Calculated properties

Ag1 Cl3 Mg1 (R-3, No. 148) / r²SCAN-L (remark: doubtful) / mh* (harmonic average over directions): 2.501 m_e